{"compound": "La₆CN₃F₂", "space_group": "C2/m, #12", "method": "r²SCAN", "resistivity × MFP, worst axis [×10⁻¹⁶ Ω m²]": 20.5}
{"compound": "Ba₄SbAsI₂", "space_group": "P2/m, #10", "method": "r2SCAN+rVV10", "splitting of the top two valence bands [eV]": 0.12}